{"formula": "Cl-covered Si(110)", "case": "reaction H2(g) + Cl* → H* + HCl(g) (exchange with a surface group; the two bonds swap partners) at a surface Si atom, 1.25 nm² cell", "xc": "transition-state theory on r2SCAN+rVV10", "remark": "not checked against measurements; a higher saddle may lie on the way; includes the strain of a crowded layer", "log₁₀ of the rate of crossing the barrier from the gas, per free site, in s⁻¹, at p = 1 Torr and T = 400 °C": -10.0, "log₁₀ of the rate of crossing the barrier from the gas, per free site, in s⁻¹, at p = 1 Torr and T = 600 °C": -6.7, "log₁₀ of the rate of crossing the barrier from the gas, per free site, in s⁻¹, at p = 1 Torr and T = 800 °C": -4.7, "log₁₀ of the rate of crossing the barrier from the gas, per free site, in s⁻¹, at p = 1 Torr and T = 1000 °C": -3.3}
{"formula": "α-cristobalite SiO₂(101) terminated by 4.9 non-geminal single silanol groups per nm²", "case": "reaction O-Hf(C5H5)(NMe2)2* + H2 → O-HfH(C5H5)(NMe2)* + HNMe2 (co-reactant's ligand exchange; following O-H* + HfCp(NMe2)3 → O-Hf(C5H5)(NMe2)2* + HNMe2; the grafted Hf is bonded to one O of the surface), 1.63 nm² supercell", "xc": "transition-state theory on rev-vdW-DF2//r2SCAN+rVV10", "remark": "r2SCAN+rVV10 missed its lab check on barriers; a lower path may exist", "log₁₀ of the rate of crossing the barrier from the gas, per free site, in s⁻¹, at p = 1 Torr and T = 100 °C": -10.9, "log₁₀ of the rate of crossing the barrier from the gas, per free site, in s⁻¹, at p = 1 Torr and T = 200 °C": -7.8, "log₁₀ of the rate of crossing the barrier from the gas, per free site, in s⁻¹, at p = 1 Torr and T = 300 °C": -5.7, "log₁₀ of the rate of crossing the barrier from the gas, per free site, in s⁻¹, at p = 1 Torr and T = 400 °C": -4.3}